Calculated properties

compound  space group  case  theory  result
MnFeInGa  Pmmm  -3% biaxial strain in the (010) plane, other dimensions held  DFT-r2SCAN  DOS near E_F (about ±0.2 eV) 0.379 states/eV per atom; Fermi velocity averaged over the Fermi surface 6.270 10⁵ m/s; DOS spin polarization near E_F -6.27 %; maximum site-projected spin moment 3.542 μB; strain-induced change in total energy 24.40 meV/atom; mean biaxial stress (tension positive) -8.950 GPa
Al5Ru  P-62m, No. 189  -  LDA (VWN)  DOS near E_F (about ±0.2 eV) 0.388 states/eV per atom
COZr2  R-3m, No. 166  -  LAK  DOS near E_F (about ±0.2 eV) 0.278 states/eV per atom; Fermi velocity averaged over the Fermi surface 7.037 10⁵ m/s
NbS2Se2Sn  P-6m2, No. 187  at a pressure of 1.5 GPa  HSE06+D3(BJ)  DOS near E_F (about ±0.2 eV) 0.421 states/eV per atom